{"compound": "silicon impurity at the CSL Σ5 (310)[001] symmetric tilt boundary in fcc rhodium", "system": "solute on the most highly compressed Rh site, 0.91 nm² of boundary per solute atom", "method": "r2SCAN", "remark": "this method missed its lab check", "segregation energy relative to a substitutional site in bulk Rh (negative = favorable segregation) [eV]": -0.09}